{"formula": "a shorted capacitor of polar (Pca21) Hf0.5Zr0.5O2 (001) between Mo(110) electrodes", "case": "8 cation planes thick, ordered alloy, bcc Mo strained to fit the film, abrupt single-domain model, polarization counted from cubic fluorite, polarized from bottom to top, with one added H atom between cation planes 1 and 2 from the bottom, one per 79 Å², neutral cell", "xc": "RPBE on r2SCAN+rVV10 geometries", "remark": "not checked against measurements", "uncorrected E_form of the added H (reference H₂, 0 K) [eV]": 1.21}